Calculated properties

r2SCAN run on one additional C atom incorporated in an amorphous Ir45Ta55 matrix, in one cell, at the highest saddle of the easiest endless path, with nearby atoms Ta 2.05, Ir 2.06, Ta 2.08, Ta 2.16 Å away (remark: a learned potential made the glass) finished: imaginary mode frequency of C, lowest of three, host atoms frozen = 158 cm^-1, median of the three carbon vibration frequencies in the frozen-host approximation = 587 cm^-1, vibration frequency of the stiffest of the three carbon modes in a static host = 717 cm^-1